With optB88-vdW, we obtain for SrCaPd2Ga4Si2 [C2] a mean density of states in a window of roughly ±0.2 eV centred on EF of 0.293 states/eV per atom.